First-principles data

Li4NpO5 (I4/m) | hybrid DFT (HSE06) | computed E_gap 4.05 eV
Cs2In2O16Te6 (P-1) | hybrid DFT (HSE06) | computed E_gap 4.36 eV
AgAs2In3Se2 (P-4m2) | hybrid DFT (HSE06) | computed E_gap 0.49 eV
LiO5V2 (Pmn21) | r2SCAN+U | computed E_gap 1.34 eV